DFT results

PBEsol predicts that a substitutional Mg impurity at the Mn site in τ-manganese aluminum (1 of 16 replaced) has a substitutional energy of 1.24 eV.
PET-OMat-S (machine-learned potential) gives SrRh2Sn2 (space group I4/mmm) (remark: without LO-TO splitting) a highest-frequency Γ mode without LO–TO splitting of 212 1/cm.
PET-OMAD-S (machine-learned potential) gives Ca2MgAu (space group P4/mmm) (remark: without LO-TO splitting) a highest-frequency Γ mode without LO–TO splitting of 195 1/cm.
r2SCAN gives Ti2CrCN2 (space group Immm) a unit cell dimension a of 2.995 angstrom, a b-axis lattice constant of 4.219 angstrom and a c lattice constant of 8.990 angstrom.
PBEsol predicts that a substitutional W impurity at the Sc site in ScZn2 (space group No. 189) (1 of 9 replaced) has a substitutional energy of 2.39 eV.
r2SCAN gives the LaCu2P2(100) surface (space group No. 129) (film thickness 6.3 Å) a mean density of states in a window of roughly ±0.2 eV centred on EF of 0.372 states/eV per atom.
r2SCAN predicts that a neutral vacant In site (14-fold site) in CaPd6In6 (space group No. 12) (periodic cell with 26 atoms) has an average outward displacement of the defect's nearest neighbors of -0.062 angstrom and a maximum change in position of a host atom of 0.478 angstrom.
LDA gives a substitutional Bi impurity at the Sn site in BaSn3O4 (space group No. 190) (1 of 12 replaced) (remark: doubtful: it includes the strain energy of another functional's geometry) a substitutional energy of 1.93 eV.
r2SCAN+D3(BJ)+SOC predicts that a freestanding sheet of TeSe2 (space group No. 5) (1-layer slab) has an ionization potential (IP) of 5.60 eV.
BEEF-vdW gives a neutral As vacancy (site 3 of 3) in Ga6AlAs5Sb2 (space group I-4m2) (28-atom cell, from the pure elements) (remark: doubtful: it includes the strain energy of another functional's geometry) a formation energy E_f of 2.38 eV.
PBEsol predicts that the Ag4Cu(100) surface (space group No. 129) (film thickness 8.6 Å) has a mean nearest-neighbour distance of 2.658 angstrom, a slab thickness between the outermost nuclei of 7.309 angstrom and a minimum interatomic distance of 2.437 angstrom.
SG4 predicts that the Al4PAs2Sb(100) surface (space group No. 121) (film thickness 14.4 Å) has a surface energy per unit area of 1.05 J m-2.
r2SCAN gives a neutral vacant N site (site 1 of 3) in Ga6N3P2As (space group No. 6) (periodic cell with 24 atoms) a mean density of states in a window of roughly ±0.4 eV centred on EF of 0.111 states/eV per atom.
r2SCAN+rVV10+SOC predicts that Se substituting for Te (8-fold site) in Y7Co2Te2 (space group Imm2) (1 in 6) has a mean density of states in a window of roughly ±0.4 eV centred on EF of 0.844 states/eV per atom.
PBEsol gives SrNi4P2 (space group Cmmm) a mean density of states in a window of roughly ±0.2 eV centred on EF of 0.826 states/eV per atom, a VRH shear modulus G of 38.89 GPa, a Hill Young's modulus EH of 101.8 GPa, a Poisson's ratio (Voigt–Reuss–Hill average) of 0.309, a polycrystalline longitudinal sound velocity of 4.729 km s⁻¹ and a transverse wave speed cT in a polycrystalline solid of 2.486 km s⁻¹.
MS1 predicts that the YScPd2Ga2(11-20) surface (space group No. 164) (film thickness 8.8 Å) (remark: doubtful: it includes the strain energy of another functional's geometry) has a surface energy per unit area of 1.62 J m-2.